Simulation summary

Q: What does r2SCAN meta-GGA give for Mg2Cu in Fddd?
A: The elastic shear modulus is 32.7 GPa, the E-modulus is 83.3 GPa, the Poisson ratio (ν) is 0.28, the crystallographic density Dx is 3.50 g/cm3, the hydrostatic bulk modulus is 61.7 GPa and the universal anisotropic index is 0.61.